Simulation summary

| Compound | Space group | Case | expt. | Theory | Remark | Result |
|---|---|---|---|---|---|---|
| AgAsSe2 | P4/mmm | - | - | DFT-LDA | doubtful | average vF 5.544 10⁵ m/s |
| CsCl-type ZrRu | - | at 4 GPa | - | r2SCAN meta-GGA | doubtful | average vF 6.968 10⁵ m/s |
| HfN | P63/mmc | +1.2% uniaxial strain along [0001] | - | DFT (PBE) | doubtful | average vF 5.044 10⁵ m/s |
| zirconium nitride | P6_3/mmc | - | - | DFT-LDA | doubtful | average vF 4.821 10⁵ m/s |
| PdFe | R-3m | on the lattice of NiFe | unstrained PdFe (CuAuI type, P4/mmm): ordered moment = 2.85 μB (for Fe) | DFT (PBEsol) | - | average vF 4.301 10⁵ m/s; maximum site-projected spin moment 2.640 μB |
| L12 lanthanum tristannide | - | - | - | DFT (PBE) | doubtful | average vF 5.940 10⁵ m/s |
| AuCu3-type YSn3 | Pm-3m | -3.6% uniaxial strain along [111] | - | r2SCAN meta-GGA | - | average vF 7.411 10⁵ m/s; strain energy Es 7.083 meV atom⁻¹; uniaxial tensile stress (negative in compression) -2.575 GPa |
| triiron aluminide | Pm-3m | at 12 GPa | Fe3Al (D03, Fm-3m) at ambient pressure: ordered moment = 2.14 μB (for Fe, the other Fe site, not Fe1) | DFT (PBEsol) | - | average vF 2.841 10⁵ m/s; maximum site-projected spin moment 2.236 μB; ΔH relative to Fm-3m 30.89 meV atom⁻¹ |
| HfSiC2 | Pmm2 | - | - | r2SCAN meta-GGA | doubtful | average vF 6.212 10⁵ m/s |
| hcp cadmium | - | -3% biaxial strain in the (10-10) plane | - | DFT (PBEsol) | doubtful | average vF 12.98 10⁵ m/s; strain energy Es 15.44 meV atom⁻¹ |
| CaHoPd2 | Fm-3m | +3% biaxial strain in the (001) plane | - | DFT (PBEsol) | not the ground state | average vF 1.073 10⁵ m/s; electron spin polarization in an energy window around EF -82.28 %; maximum site-projected spin moment 3.526 μB; strain energy Es 9.892 meV atom⁻¹; mean in-plane normal stress in the tension-positive convention 3.145 GPa |
| HfMoN2 | P-3m1 | -2% biaxial strain in the (10-10) plane | - | DFT (PBE) | doubtful | average vF 3.340 10⁵ m/s |
| MnCoPdNi | Pmmm | - | - | DFT (PBEsol) | doubtful | average vF 2.373 10⁵ m/s |
| MnVC2 | P-6m2 | - | - | DFT (PBEsol) | doubtful | average vF 2.388 10⁵ m/s |
| hexagonal close-packed iridium | - | -1% biaxial strain in the (0001) plane | - | r2SCAN meta-GGA | doubtful | average vF 5.651 10⁵ m/s |
| TlAlBi2 | P4/mmm | - | - | DFT-LDA | doubtful | average vF 6.120 10⁵ m/s |
| titanium nitride | - | - | - | DFT (PBE) | doubtful | average vF 7.035 10⁵ m/s |
| Mn2SeTe | P3m1 | - | - | rev-vdW-DF2 | not the ground state | average vF 1.496 10⁵ m/s; maximum site-projected spin moment 4.343 μB |
| cubic rhenium trioxide | - | - | - | r2SCAN meta-GGA | - | average vF 8.775 10⁵ m/s |
| copper aluminum oxide | P4/mmm | - | - | vdW-DF-cx | - | average vF 1.826 10⁵ m/s |
| AgIn | P3m1 | +1.6% uniaxial strain along [0001] | - | DFT-LDA | - | average vF 9.157 10⁵ m/s |
| NiAg3 | Pm-3m | - | - | DFT (PBEsol) | - | average vF 4.459 10⁵ m/s |
| Ti2SiGe | C2/m | +2% biaxial strain in the (001) plane, other dimensions held | - | DFT (PBEsol) | doubtful | average vF 3.584 10⁵ m/s |
| CuGaAsCl | R3m | - | - | PBEsol+D3(BJ) | - | average vF 3.982 10⁵ m/s |